Calculated properties

According to vdW-DF-cx, CaFe₂SiP in I4mm has a volume of 14 Å³ per atom.
According to PET-OMat-S (machine-learned potential), Ti₃AuZn₂ in P4mm has a volume of 16 Å³ per atom.